Simulation summary

crystal	space group	system	method	remark	structural relaxation energy of the q = +1 state from the atomic positions of the q = +2 state [eV]	SHR in charge state +1, from the geometry of charge state +2
InGaZnO4 (IGZO)	P2/m	nitrogen at the oxygen position, cation-ordered structure, O site coordinated by 2 Ga + 2 Zn, average distance 1.99 Å, total magnetic moment 1 μB for q = +2 and 2 μB for q = +1, metastable configuration for q = +1	r²SCAN	one charge is never the lowest (negative U); a lower electronic state was found; one charge would lose its carrier to a band; from an extrapolated curve; such values missed their lab check	0.61	30